DFT results

reaction Mo(PhEt)* → Mo* + PhEt* on Mo(110), PhEt: ethylbenzene by rev-vdW-DF2 => Mo-C separation at the saddle point for the dissociating bond 3.21 Å, transition-state imaginary-mode wavenumber with immobile slab atoms, sign dropped 50 cm^-1, net Bader charge on the adsorbate in the activated complex -1.13 e, ZPE difference between transition state and initial state -0.01 eV
reaction MoCp2(NH)* + H* → MoCp(NH)* + CpH* on Mo/N-terminated β-Mo2N(001) by rev-vdW-DF2 (remark: a lower path, on which other bonds change too, may exist) => Mo-C separation at the saddle point for the dissociating bond 2.55 Å, length of the forming C-H bond in the transition state 1.45 Å, transition-state imaginary-mode wavenumber with immobile slab atoms, sign dropped 787 cm^-1, net Bader charge on the adsorbate in the activated complex -1.24 e, ZPE difference between transition state and initial state -0.03 eV
reaction MoCp2* + H* → Mo(Cp)* + CpH* on Si-terminated tetragonal MoSi2(112) by rev-vdW-DF2 (remark: the surface itself rearranges; the saddle is only one stage's, and another may be higher; DFT didn't follow the whole path) => Mo-C separation at the saddle point for the dissociating bond 2.50 Å, length of the forming C-H bond in the transition state 1.60 Å, transition-state imaginary-mode wavenumber with immobile slab atoms, sign dropped 701 cm^-1, net Bader charge on the adsorbate in the activated complex -0.84 e, ZPE difference between transition state and initial state -0.02 eV